Simulation summary

Formula, System, Theory, Remark, Result
non-crystalline Ga-Zn oxide of metal composition Ga:Zn = 2:1, "Ga atom (bonded to 5 O; to 4 O without the defect; 3.71 Å from the defect) at interstitial H (charge -1; as H on metal; nearest metals Ga at 1.5 Å, Ga at 2.6 Å, Ga at 2.8 Å, Ga at 3.1 Å and Zn at 3.1 Å)", LAK on r²SCAN geometries, such values missed their lab check; a learned potential made the glass; usually not the lowest form at this charge; includes a lasting rearrangement of the glass, quadrupole coupling C_Q of ⁷¹Ga -7.8 MHz
non-crystalline In-Ga oxide of metal composition In:Ga = 1:5, "Ga atom (bonded to 5 O; 3.60 Å from the defect) at interstitial H (charge -1; as H on metal; nearest metals Ga at 1.6 Å, In at 2.0 Å, In at 3.3 Å, Ga at 3.4 Å and Ga at 3.5 Å)", LAK on r²SCAN geometries, "such values missed their lab check; a learned potential made the glass; usually not the lowest form at this charge; the sign means little, as η is near 1", quadrupole coupling C_Q of ⁷¹Ga -21.4 MHz
amorphous In-Ga oxide (In:Ga = 1:1), "Ga atom (bonded to 5 O at 1.85 to 2.20 Å), defect-free, quenched sample 6", HSE06 on r²SCAN geometries, such values missed their lab check; a learned potential made the glass, quadrupole coupling C_Q of ⁷¹Ga 22.8 MHz
non-crystalline Ga-Zn oxide of metal composition Ga:Zn = 5:1, "Ga atom (bonded to 4 O; 2.38 Å from the defect) at interstitial H (charge +1; as a hydroxyl; nearest metals Ga at 2.4 Å, Ga at 2.4 Å, Ga at 2.8 Å, Ga at 3.0 Å and Ga at 3.1 Å)", LAK on r²SCAN geometries, "such values missed their lab check; a learned potential made the glass; the sign means little, as η is near 1", quadrupole coupling C_Q of ⁷¹Ga -12.7 MHz
non-crystalline Ga-Zn oxide of metal composition Ga:Zn = 1:2, "Ga atom (bonded to 4 O; 3.80 Å from the defect) (the higher in coupling of 2 such) at an O vacancy with one H 3.9 Å away (charge -1; as H on metal; the missing O was bonded to 4 Zn; the metals nearest to the vacant site are Zn at 1.6 Å, Zn at 1.8 Å, Zn at 1.9 Å, Zn at 2.1 Å and Zn at 2.9 Å)", HSE06 on r²SCAN geometries, "such values missed their lab check; a learned potential made the glass; it may ionize in a larger cell; metals trap two of the electrons, and in HSE06 such forms are almost never as stable as charge +1", quadrupole coupling C_Q of ⁷¹Ga 14.0 MHz
amorphous 1:4:1 indium-gallium-zinc oxide, "Ga atom (bonded to 5 O at 1.86 to 2.09 Å), undefected host, quenched structure no. 6", HSE06 on r²SCAN geometries, such values missed their lab check; a learned potential made the glass, quadrupole coupling C_Q of ⁷¹Ga 20.8 MHz
amorphous Ga2O3, "Ga atom (bonded to 5 O; 3.32 Å from the defect) at an O vacancy holding one H (charge -1; as H on metal; the missing O was bonded to 3 Ga; nearest metals Ga at 1.5 Å, Ga at 1.7 Å, Ga at 2.0 Å, Ga at 3.1 Å and Ga at 3.3 Å)", LAK on r²SCAN geometries, such values missed their lab check; a learned potential made the glass; metals trap two of the electrons, quadrupole coupling C_Q of ⁷¹Ga -11.2 MHz
non-crystalline In-Ga oxide of metal composition In:Ga = 1:2, "Ga atom (with a share of the trapped electrons; neighbours O at 1.84, 1.89 and 2.00 Å; nearest metal Ga at 2.47 Å; 1.57 Å from the defect) at an O vacancy (charge 0; the missing O was bonded to 2 Ga; nearest metals Ga at 1.6 Å, Ga at 1.7 Å, Ga at 2.6 Å, In at 3.3 Å and In at 3.5 Å)", LAK on r²SCAN geometries, such values missed their lab check; a learned potential made the glass, quadrupole coupling C_Q of ⁷¹Ga 32.2 MHz; field-gradient asymmetry η 0.59
amorphous In-Ga-Zn oxide (In:Ga:Zn = 2:3:1), "Ga atom (bonded to 4 O; to 5 O without the defect; 2.56 Å from the defect) at an O vacancy (charge +2; the missing O was bonded to 3 In and 1 Ga; nearest metals In at 2.4 Å, In at 2.4 Å, In at 2.5 Å, Ga at 2.6 Å and Ga at 2.6 Å)", LAK on r²SCAN geometries, such values missed their lab check; a learned potential made the glass; includes a lasting rearrangement of the glass, quadrupole coupling C_Q of ⁷¹Ga 10.6 MHz
non-crystalline Ga-Zn oxide of metal composition Ga:Zn = 1:1, "Ga atom (bonded to 5 O; 3.95 Å from the defect) at an O vacancy holding one H (charge +1; as H on metal; the missing O was bonded to 1 Ga and 3 Zn; nearest metals Zn at 2.0 Å, Zn at 2.0 Å, Ga at 2.1 Å, Zn at 2.1 Å and Ga at 3.2 Å)", HSE06 on r²SCAN geometries, such values missed their lab check; a learned potential made the glass, quadrupole coupling C_Q of ⁷¹Ga 11.7 MHz
non-crystalline In-Ga oxide of metal composition In:Ga = 2:1, "Ga atom (neighbours O at 1.80, 1.88 and 1.91 Å; H at 1.74 Å; nearest metal In at 3.21 Å; 1.74 Å from the defect) at an O vacancy holding two H (charge +2; as one H on metal and a hydroxyl; the missing O was bonded to 2 In and 1 Ga; nearest metals Ga at 1.9 Å, In at 2.2 Å, In at 2.2 Å, In at 3.4 Å and In at 3.7 Å)", r²SCAN, such values missed their lab check; a learned potential made the glass, quadrupole coupling C_Q of ⁷¹Ga -22.4 MHz; field-gradient asymmetry η 0.71